DFT results

Compound & Case & Method & Result \\
\hline
[Cr(NH₃)₅(H₂O)]³⁺ complex in water & octahedral structure, 2S + 1 = 4 & B3LYP-D4/C-PCM with no outer waters & O-H bond distance (most positive H) 0.973 Å; zero-point energy (ZPE) 579.8 kJ mol⁻¹; CN of Cr 6 \\
[PdCl(OH)(H₂O)₂] (solvent: water) & sq. planar, 2S + 1 = 1 & B3LYP-D4/C-PCM with no outer waters & O-H bond distance (most positive H) 0.973 Å; zero-point energy (ZPE) 168.7 kJ mol⁻¹; CN of Pd 4 \\
dication [Fe(CH₂N₄)(OH)(H₂O)₄]²⁺ in water & octahedral, sextet, ligand bound by 1 ring N, protonated at ring N; ligand, in any protonation state: tetrazolate & B3LYP-D4/C-PCM with no outer waters & O-H bond distance (most positive H) 0.972 Å; zero-point energy (ZPE) 422.3 kJ mol⁻¹; CN of Fe 6 \\
[Ti(C₄H₃O₅)(OH)(H₂O)₂] (solvent: water) & distorted octahedral, singlet, ligand bound by 1 alcohol O and 2 carboxyl O; ligand, in any protonation state: L-malate & B3LYP-D4/C-PCM with no outer waters & O-H bond distance (most positive H) 0.971 Å; zero-point energy (ZPE) 363.9 kJ mol⁻¹; CN of Ti 6 \\
[Mg(C₃H₂O₄)(H₂O)₄] (solvent: water) & octahedral, singlet, ligand bound by 2 carboxyl O; ligand, in any protonation state: malonate & B3LYP-D4/C-PCM with no outer waters & O-H bond distance (most positive H) 0.970 Å; zero-point energy (ZPE) 396.8 kJ mol⁻¹; CN of Mg 6 \\
[Hf(C₄H₃O₆)(OH)(H₂O)₃] (solvent: water) & capped octahedral, singlet, ligand bound by 1 alcohol O and 2 carboxyl O, protonated at alcohol O; ligand, in any protonation state: L-tartrate & B3LYP-D4/C-PCM with no outer waters & O-H bond distance (most positive H) 0.972 Å; zero-point energy (ZPE) 436.5 kJ mol⁻¹; CN of Hf 7 \\
dication [Bi(C₂H₃O₂)(H₂O)₆]²⁺ in water & dodecahedral, singlet, ligand bound by 2 carboxyl O; ligand, in any protonation state: acetate & B3LYP-D4/C-PCM with no outer waters & O-H bond distance (most positive H) 0.972 Å; zero-point energy (ZPE) 508.7 kJ mol⁻¹; CN of Bi 8 \\
[InF₄(H₂O)₂]⁻(aq) & octahedral structure, 2S + 1 = 1 & B3LYP-D4/C-PCM with no outer waters & O-H bond distance (most positive H) 0.972 Å; zero-point energy (ZPE) 142.2 kJ mol⁻¹; CN of In 6 \\
[Ni(C₂H₄NO₂)(H₂O)₄]+ (solvent: water) & octahedral, triplet, ligand bound by 1 amine N and 1 carboxyl O; ligand, in any protonation state: glycinate & B3LYP-D4/C-PCM with no outer waters & O-H bond distance (most positive H) 0.971 Å; zero-point energy (ZPE) 442.3 kJ mol⁻¹; CN of Ni 6 \\
[CaF(OH)(H₂O)₆] (solvent: water) & distorted square antiprismatic, singlet & B3LYP-D4/C-PCM with no outer waters & O-H bond distance (most positive H) 0.970 Å; zero-point energy (ZPE) 410.8 kJ mol⁻¹; CN of Ca 8 \\
aqueous [Cu(C3H3O4)(H2O)2] & distorted T-shaped, singlet, ligand bound by 1 carboxyl O, protonated at carboxyl O; ligand, in any protonation state: malonate & B3LYP-D4/C-PCM with no outer waters & O-H bond distance (most positive H) 0.971 Å; zero-point energy (ZPE) 299.9 kJ mol⁻¹; CN of Cu 3 \\
aqueous [Ru(C7H3NO4)(H2O)3]⁺ & distorted octahedral, doublet, ligand bound by 2 carboxyl O and 1 ring N; ligand, in any protonation state: dipicolinate & B3LYP-D4/C-PCM with no outer waters & O-H bond distance (most positive H) 0.974 Å; zero-point energy (ZPE) 454.9 kJ mol⁻¹; CN of Ru 6 \\
dication [Hf(HO₂)(OH)(H₂O)₅]²⁺ in water & distorted dodecahedral, singlet, ligand bound by 1 O and 1 OH, protonated at coordinated O; ligand, in any protonation state: peroxide & B3LYP-D4/C-PCM with no outer waters & O-H bond distance (most positive H) 0.972 Å; zero-point energy (ZPE) 399.7 kJ mol⁻¹; CN of Hf 8 \\
[Fe(C₂H₄NO₂)₂(H₂O)₂]+ (solvent: water) & octahedral, sextet, ligand bound by 2 amine N and 2 carboxyl O; ligand, in any protonation state: glycinate & B3LYP-D4/C-PCM with no outer waters & O-H bond distance (most positive H) 0.973 Å; zero-point energy (ZPE) 499.1 kJ mol⁻¹; CN of Fe 6 \\
[MnF(OH)(H₂O)₄]+ (solvent: water) & high-spin octahedral, S = 2 & B3LYP-D4/C-PCM with no outer waters & O-H bond distance (most positive H) 0.972 Å; zero-point energy (ZPE) 295.8 kJ mol⁻¹; CN of Mn 6 \\
[TiO(HPO₄)(H₂O)₄] (solvent: water) & distorted octahedral, singlet, ligand bound by 1 phosphoryl O, protonated at phosphoryl O; ligand, in any protonation state: phosphate & B3LYP-D4/C-PCM with no outer waters & O-H bond distance (most positive H) 0.971 Å; zero-point energy (ZPE) 342.1 kJ mol⁻¹; CN of Ti 6 \\
[Ru(HCO₃)(OH)(H₂O)₄]+ (solvent: water) & octahedral, doublet, ligand bound by 1 O, protonated at O; ligand, in any protonation state: carbonate & B3LYP-D4/C-PCM with no outer waters & O-H bond distance (most positive H) 0.973 Å; zero-point energy (ZPE) 380.8 kJ mol⁻¹; CN of Ru 6 \\
[Au(C₂O₄)(H₂O)₂]+ (solvent: water) & square planar, singlet, ligand bound by 2 carboxyl O; ligand, in any protonation state: oxalate & B3LYP-D4/C-PCM with no outer waters & O-H bond distance (most positive H) 0.979 Å; zero-point energy (ZPE) 206.1 kJ mol⁻¹; CN of Au 4 \\
[Hf(C₆H₅O₇)(OH)₂(H₂O)₂]⁻(aq) & capped octahedral, singlet, ligand bound by 1 alcohol O and 2 carboxyl O, protonated at carboxyl O; ligand, in any protonation state: citrate & B3LYP-D4/C-PCM with no outer waters & O-H bond distance (most positive H) 0.971 Å; zero-point energy (ZPE) 502.4 kJ mol⁻¹; CN of Hf 7 \\
aqueous [Au(SO3)(H2O)]⁻ & linear, singlet, ligand bound by 1 S; ligand, in any protonation state: sulfite & B3LYP-D4/C-PCM with no outer waters & O-H bond distance (most positive H) 0.974 Å; zero-point energy (ZPE) 97.3 kJ mol⁻¹; CN of Au 2 \\
[WO₃(H₃SiO₄)]⁻(aq) & tetrahedral, singlet, ligand bound by 1 O, protonated at O ×3; ligand, in any protonation state: silicate & B3LYP-D4/C-PCM with no outer waters & O-H bond distance (most positive H) 0.969 Å; zero-point energy (ZPE) 145.5 kJ mol⁻¹; CN of W 4 \\
[Si(C₂H₃NO₂)(OH)₃]⁻(aq) & trigonal bipyramidal, singlet, ligand bound by 1 O on N and 1 carbonyl O; ligand, in any protonation state: acetohydroxamate & B3LYP-D4/C-PCM with no outer waters & O-H bond distance (most positive H) 0.968 Å; zero-point energy (ZPE) 262.6 kJ mol⁻¹; CN of Si 5 \\
[Ru(C₅H₇O₂)(OH)(H₂O)₃]+ (solvent: water) & octahedral, doublet, ligand bound by 2 carbonyl O; ligand, in any protonation state: acetylacetonate & B3LYP-D4/C-PCM with no outer waters & O-H bond distance (most positive H) 0.973 Å; zero-point energy (ZPE) 531.8 kJ mol⁻¹; CN of Ru 6 \\
aqueous [Ca(NH3)(OH)(H2O)4]⁺ & octahedral, singlet & B3LYP-D4/C-PCM with no outer waters & O-H bond distance (most positive H) 0.969 Å; zero-point energy (ZPE) 368.9 kJ mol⁻¹; CN of Ca 6 \\